Compound & Space group & Case & Theory & Result \\
\hline
rutile-type RuO$_{2}$ & - & (100)-oriented surface, 6.7 Å thin film & PBEsol & average nearest-neighbour interatomic distance 1.907 angstrom; vertical distance between the film's topmost and bottommost nuclei 6.364 angstrom; shortest interatomic distance 1.893 angstrom \\
orthorhombic Cs$_{2}$HgClBr$_{3}$ & Immm, orthorhombic & (100)-oriented surface, 5.4 Å thin film & HSE06 & average nearest-neighbour interatomic distance 2.937 angstrom; vertical distance between the film's topmost and bottommost nuclei 3.923 angstrom; shortest interatomic distance 2.643 angstrom \\
rhombohedral Ta$_{6}$Nb intermetallic & R$\bar{3}$, rhombohedral & (10$\bar{1}$1)-oriented surface, 8.2 Å thin film & r2SCAN & average nearest-neighbour interatomic distance 2.723 angstrom; vertical distance between the film's topmost and bottommost nuclei 7.292 angstrom; shortest interatomic distance 2.646 angstrom \\
rhombohedral strontium manganese fluoride SrMnF$_{6}$ & R$\bar{3}$m, rhombohedral & (11$\bar{2}$0)-oriented surface, 3.6 Å thin film & HSE06 & average nearest-neighbour interatomic distance 1.896 angstrom; vertical distance between the film's topmost and bottommost nuclei 2.473 angstrom; shortest interatomic distance 1.802 angstrom \\
NbSn2S6 & P-31m & sheet, 1 layer & r2SCAN+D3(BJ) & average nearest-neighbour interatomic distance 2.507 angstrom; thickness between the outermost atoms 2.861 angstrom; unit-cell parameter a 6.339 angstrom \\
cubic CaMgYZn intermetallic & F$\bar{4}$3m, cubic & (110)-oriented surface, 10.4 Å thin film & r2SCAN & average nearest-neighbour interatomic distance 3.066 angstrom; vertical distance between the film's topmost and bottommost nuclei 8.319 angstrom; shortest interatomic distance 2.960 angstrom \\
orthorhombic LaPtGa$_{2}$Al intermetallic & Imm2, orthorhombic & (100)-oriented surface, 8.5 Å thin film & r2SCAN & average nearest-neighbour interatomic distance 2.632 angstrom; vertical distance between the film's topmost and bottommost nuclei 6.647 angstrom; shortest interatomic distance 2.436 angstrom \\
tetragonal ScMnPt$_{2}$ intermetallic & I4/mmm, tetragonal & (100)-oriented surface, 6.1 Å thin film & r2SCAN & average nearest-neighbour interatomic distance 2.711 angstrom; vertical distance between the film's topmost and bottommost nuclei 4.635 angstrom; shortest interatomic distance 2.650 angstrom \\